r2SCAN+rVV10 predicts that the polar Pca2₁ phase of HfO2 with 50 cat.% Zr (cell and ions relaxed to zero stress, single Hf16Zr16O64 SQS cell, single-domain state, 1 along the long axis, 3 along P measured from the fluorite phase) has a clamped-ion piezoelectric coefficient e33 of 0.64 C m⁻², an internal-strain contribution to the piezoelectric constant e33 of -2.16 C m⁻² and a clamped-ion elastic stiffness C33 of 438 GPa.
r2SCAN+rVV10 gives polar orthorhombic (Pca21) ZrO2 with Ba on 3.12% of the cation sites and compensating vacancies on 1.56% of the O sites ((001) film at +2% biaxial strain, one quasi-random Zr31BaO63 cell, single domain, axis 1 the long one and 3 along the polarization as counted from fluorite) a clamped-ion piezoelectric coefficient e33 of 0.57 C m⁻², an internal-strain contribution to the piezoelectric constant e33 of -2.75 C m⁻² and a clamped-ion elastic stiffness C33 of 393 GPa.
r2SCAN+rVV10 gives Pca2₁ Hf0.5Zr0.5O2 with 6.25% Yb on cation sites, compensated by vacancies on 1.56% of O sites (cell and ions relaxed to zero stress, single Hf15Zr15Yb2O63 SQS cell, single-domain state, 1 along the long axis, 3 along P measured from the fluorite phase) a clamped-ion piezoelectric coefficient e33 of 0.60 C m⁻², an internal-strain contribution to the piezoelectric constant e33 of -1.97 C m⁻² and a clamped-ion elastic stiffness C33 of 431 GPa.
r2SCAN+rVV10 predicts that Ca/Ti co-substituted wurtzite GaN with cation-site fractions of 16.7% Ca and 16.7% Ti (film orientation (0001), -2% biaxial strain, single quasi-random Ga32Ca8Ti8N48 supercell, mono-domain) has a clamped-ion piezoelectric coefficient e33 of -0.98 C m⁻², an internal-strain contribution to the piezoelectric constant e33 of 1.74 C m⁻² and a clamped-ion elastic stiffness C33 of 388 GPa.
r2SCAN+rVV10 predicts that polar orthorhombic (Pca21) Hf0.5Zr0.5O2 with Sr on 3.12% of the cation sites and compensating vacancies on 1.56% of the O sites ((111) film at 0% biaxial strain, one quasi-random Zr16Hf15SrO63 cell, single domain, axis 1 the long one and 3 along the polarization as counted from fluorite) has a clamped-ion piezoelectric coefficient e33 of 0.59 C m⁻², an internal-strain contribution to the piezoelectric constant e33 of -2.09 C m⁻² and a clamped-ion elastic stiffness C33 of 426 GPa.
r2SCAN+rVV10 gives polar orthorhombic (Pca21) HfO2 with Y on 12.5% of the cation sites and compensating vacancies on 3.12% of the O sites (stress-free, one quasi-random Hf28Y4O62 cell, single domain, axis 1 the long one and 3 along the polarization as counted from fluorite) a clamped-ion piezoelectric coefficient e33 of 0.49 C m⁻², an internal-strain contribution to the piezoelectric constant e33 of -1.21 C m⁻² and a clamped-ion elastic stiffness C33 of 434 GPa.
r2SCAN+rVV10 gives Pca2₁ Hf0.5Zr0.5O2 with 6.25% Sr on cation sites, compensated by vacancies on 3.12% of O sites ((111) thin film under +2% epitaxial strain, equal biaxial, one Hf15Zr15Sr2O62 SQS supercell, single-domain, Cartesian 1 along the longest lattice vector of the polar cell, 3 along +P with fluorite as the zero of polarization) a clamped-ion piezoelectric coefficient e33 of 0.52 C m⁻², an internal-strain contribution to the piezoelectric constant e33 of -2.03 C m⁻² and a clamped-ion elastic stiffness C33 of 400 GPa.
r2SCAN+rVV10 gives Zn/Ti co-substituted wurtzite GaN with cation-site fractions of 8.33% Zn and 8.33% Ti (film orientation (0001), 0% biaxial strain, single quasi-random Ga40Zn4Ti4N48 supercell, mono-domain) a clamped-ion piezoelectric coefficient e33 of -0.96 C m⁻², an internal-strain contribution to the piezoelectric constant e33 of 1.86 C m⁻² and a clamped-ion elastic stiffness C33 of 440 GPa.
r2SCAN+rVV10 predicts that polar orthorhombic (Pca21) Hf0.5Zr0.5O2 with Ba on 3.12% of the cation sites and compensating vacancies on 1.56% of the O sites ((111) film at -1% biaxial strain, one quasi-random Zr16Hf15BaO63 cell, single domain, axis 1 the long one and 3 along the polarization as counted from fluorite) has a clamped-ion piezoelectric coefficient e33 of 0.60 C m⁻², an internal-strain contribution to the piezoelectric constant e33 of -2.37 C m⁻² and a clamped-ion elastic stiffness C33 of 433 GPa.
r2SCAN+rVV10 predicts that wurtzite AlN with P on 4.17% of the anion sites (stress-free, Al48P2N46 cell, single domain) has a clamped-ion piezoelectric coefficient e33 of -0.44 C m⁻², an internal-strain contribution to the piezoelectric constant e33 of 1.95 C m⁻² and a clamped-ion elastic stiffness C33 of 458 GPa.
r2SCAN+rVV10 predicts that Pca2₁ HfO2 with 6.25% Ba on cation sites, compensated by vacancies on 3.12% of O sites ((001) thin film under 0% epitaxial strain, equal biaxial, one Hf30Ba2O62 SQS supercell, single-domain, Cartesian 1 along the longest lattice vector of the polar cell, 3 along +P with fluorite as the zero of polarization) has a clamped-ion piezoelectric coefficient e33 of 0.53 C m⁻², an internal-strain contribution to the piezoelectric constant e33 of -2.01 C m⁻² and a clamped-ion elastic stiffness C33 of 420 GPa.
r2SCAN+rVV10 gives Pca2₁ Hf0.5Zr0.5O2 with 9.38% Ni on cation sites, compensated by vacancies on 4.69% of O sites (cell and ions relaxed to zero stress, single Zr15Hf14Ni3O61 SQS cell, single-domain state, 1 along the long axis, 3 along P measured from the fluorite phase) a clamped-ion piezoelectric coefficient e33 of 0.52 C m⁻², an internal-strain contribution to the piezoelectric constant e33 of -1.56 C m⁻² and a clamped-ion elastic stiffness C33 of 422 GPa.
r2SCAN+rVV10 predicts that w-GaN:In with In at 33.3% of cation sites (film orientation (0001), +3% biaxial strain, single quasi-random Ga32In16N48 supercell, mono-domain) has a clamped-ion piezoelectric coefficient e33 of -0.72 C m⁻², an internal-strain contribution to the piezoelectric constant e33 of 2.15 C m⁻² and a clamped-ion elastic stiffness C33 of 362 GPa.
r2SCAN+rVV10 predicts that In,Nb-codoped polar orthorhombic ZrO2 (Pca2₁) with 12.5% In and 12.5% Nb on the cation sites (cell and ions relaxed to zero stress, single Zr24In4Nb4O64 SQS cell, single-domain state, 1 along the long axis, 3 along P measured from the fluorite phase) has a clamped-ion piezoelectric coefficient e33 of 0.64 C m⁻², an internal-strain contribution to the piezoelectric constant e33 of -2.57 C m⁻² and a clamped-ion elastic stiffness C33 of 418 GPa.
r2SCAN+rVV10 predicts that vacancy-compensated Be-doped wurtzite Al0.67Sc0.33N (Be on 18.8% of cation sites, vacancies on 6.25% of N sites) (stress-free, Al23Sc16Be9N45 SQS supercell, one configuration, monodomain) has a clamped-ion piezoelectric coefficient e33 of -0.26 C m⁻², an internal-strain contribution to the piezoelectric constant e33 of 2.97 C m⁻² and a clamped-ion elastic stiffness C33 of 331 GPa.
r2SCAN+rVV10 predicts that Pca2₁ Hf0.5Zr0.5O2 with 3.12% Mg on cation sites, compensated by vacancies on 1.56% of O sites ((111) thin film under +2% epitaxial strain, equal biaxial, one Zr16Hf15MgO63 SQS supercell, single-domain, Cartesian 1 along the longest lattice vector of the polar cell, 3 along +P with fluorite as the zero of polarization) has a clamped-ion piezoelectric coefficient e33 of 0.58 C m⁻², an internal-strain contribution to the piezoelectric constant e33 of -1.80 C m⁻² and a clamped-ion elastic stiffness C33 of 417 GPa.
r2SCAN+rVV10 predicts that w-Al0.67Sc0.33N:B with B at 12.5% of cation sites (stress-free, Al26Sc16B6N48 SQS supercell, one configuration, monodomain) has a clamped-ion piezoelectric coefficient e33 of -0.41 C m⁻², an internal-strain contribution to the piezoelectric constant e33 of 2.79 C m⁻² and a clamped-ion elastic stiffness C33 of 371 GPa.
r2SCAN+rVV10 predicts that Pca2₁ HfO2 with 3.12% Ca on cation sites, compensated by vacancies on 1.56% of O sites ((001) thin film under +2% epitaxial strain, equal biaxial, one Hf31CaO63 SQS supercell, single-domain, Cartesian 1 along the longest lattice vector of the polar cell, 3 along +P with fluorite as the zero of polarization) has a clamped-ion piezoelectric coefficient e33 of 0.53 C m⁻², an internal-strain contribution to the piezoelectric constant e33 of -2.49 C m⁻² and a clamped-ion elastic stiffness C33 of 425 GPa.
r2SCAN+rVV10 predicts that wurtzite GaN with B on 4.17% of the cation sites ((0001) film at +3% biaxial strain, one quasi-random Ga46B2N48 cell, single domain) has a clamped-ion piezoelectric coefficient e33 of -0.75 C m⁻², an internal-strain contribution to the piezoelectric constant e33 of 1.88 C m⁻² and a clamped-ion elastic stiffness C33 of 433 GPa.
r2SCAN+rVV10 gives wurtzite Ga0.75Sc0.25N with B on 2.08% of the cation sites (stress-free, one quasi-random Ga35Sc12BN48 cell, single domain) a clamped-ion piezoelectric coefficient e33 of -0.88 C m⁻², an internal-strain contribution to the piezoelectric constant e33 of 2.41 C m⁻² and a clamped-ion elastic stiffness C33 of 386 GPa.
r2SCAN+rVV10 gives polar orthorhombic (Pca21) ZrO2 with Sc on 3.12% of the cation sites and Cl on 1.56% of the anion sites (cell and ions relaxed to zero stress, single Zr31ScO63Cl SQS cell, single-domain state, 1 along the long axis, 3 along P measured from the fluorite phase) a clamped-ion piezoelectric coefficient e33 of 0.64 C m⁻², an internal-strain contribution to the piezoelectric constant e33 of -2.37 C m⁻² and a clamped-ion elastic stiffness C33 of 412 GPa.
r2SCAN+rVV10 gives Pca2₁ HfO2 with 3.12% Sr on cation sites, compensated by vacancies on 1.56% of O sites ((111) thin film under -3% epitaxial strain, equal biaxial, one Hf31SrO63 SQS supercell, single-domain, Cartesian 1 along the longest lattice vector of the polar cell, 3 along +P with fluorite as the zero of polarization) a clamped-ion piezoelectric coefficient e33 of 0.57 C m⁻², an internal-strain contribution to the piezoelectric constant e33 of -2.83 C m⁻² and a clamped-ion elastic stiffness C33 of 475 GPa.
r2SCAN+rVV10 predicts that w-AlN:Y with Y at 33.3% of cation sites (film orientation (0001), -3% biaxial strain, single quasi-random Al32Y16N48 supercell, mono-domain) has a clamped-ion piezoelectric coefficient e33 of -0.69 C m⁻², an internal-strain contribution to the piezoelectric constant e33 of 2.03 C m⁻² and a clamped-ion elastic stiffness C33 of 390 GPa.
r2SCAN+rVV10 gives w-Al0.75Sc0.25N:Ga with Ga at 8.33% of cation sites (film orientation (0001), +2% biaxial strain, single quasi-random Al32Sc12Ga4N48 supercell, mono-domain) a clamped-ion piezoelectric coefficient e33 of -0.41 C m⁻², an internal-strain contribution to the piezoelectric constant e33 of 3.14 C m⁻² and a clamped-ion elastic stiffness C33 of 362 GPa.